First-principles data

Within GFN1-xTB (tight binding), trigonal Nb2SSe3 in P3m1, trigonal (remark: without LO-TO splitting) is found to have a highest zone-center phonon of 319 cm-1.